Within SevenNet-0 (machine-learned potential), BaSrZrHfO6 in #47 is found to have a formation energy of -3.33 eV per atom.

Na2Au2TeSe in #99 (under 1.5 GPa pressure) was studied in DFT-PBEsol, where its volume equals 22.0 Å³ per atom.

MnCoPt6 in #25 was studied in MACE-MPA-0 (machine-learned potential), where its shear modulus (Hill average) equals 60.22 GPa and its Young's modulus (Hill average) equals 165.0 GPa.

Within SevenNet-0 (machine-learned potential), MnCoAl2 in #123 is found to have a volume of 12.2 Å³ per atom.

Within DFT-PBE, HfSiC2 in #8 (cell parameters taken from TiSiC2) (remark: doubtful) is found to have a density of states within about 0.4 eV of the Fermi level of 0.057 states/eV per atom.

Within TPSS, CoCu in #227 is found to have a density of states within about 0.4 eV of the Fermi level of 0.858 states/eV per atom, a spin polarisation near the Fermi level of -64.49 % and a largest spin moment on one atom of 1.633 μB.

Within MACE-MPA-0 (machine-learned potential), KBaSnNbO6 in #216 is found to have a longitudinal speed of sound in a polycrystal of 6.685 km/s, a transverse speed of sound in a polycrystal of 3.932 km/s and an elastic Debye temperature of 538.6 K.

Within DFT-PBE, Hf2S in P63/mmc (at 12 GPa) is found to have a volume of 18.0 Å³ per atom.

Within DFT (r2SCAN), LaAsAl2O6 in R32 is found to have a calculated smallest direct gap of 1.330 eV.

BiP in #187 was studied in DFT-PBEsol, where its density equals 8.237 g/cm³, its mean distance to the nearest neighbour equals 2.910 Å, its lattice constant a equals 3.870 Å, its lattice constant c equals 3.730 Å and its shortest distance from Bi to another atom equals 2.910 Å.

Within hybrid DFT (HSE06), Na3AsP2H18 in #164 (+1.5% (10-10) biaxial strain, out-of-plane dimension fixed) is found to have a calculated band gap of 0.95 eV.

RuCuAl in #216 was studied in DFT-PBE, where its formation energy equals 0.22 eV per atom.

Within vdW-DF-cx, Sn3ZnO4 in P4mm is found to have a mean electron effective mass of 0.43 electron masses.

Within PET-OMAD-S (machine-learned potential), Ge3Si in P-3m1 (+1.6% uniaxial strain along [0001]) is found to have a volume of 22.2 Å³ per atom.

Tl3SbTe3 in #160 was studied in PET-MAD-S 1.6 (machine-learned potential) (remark: without LO-TO splitting), where its highest zone-center phonon frequency equals 154 cm⁻¹.

Ga2AlP3 in P3m1 was studied in MACE-MPA-0+D3(BJ) (machine-learned potential) (remark: without LO-TO splitting), where its highest zone-center phonon frequency equals 448 cm⁻¹.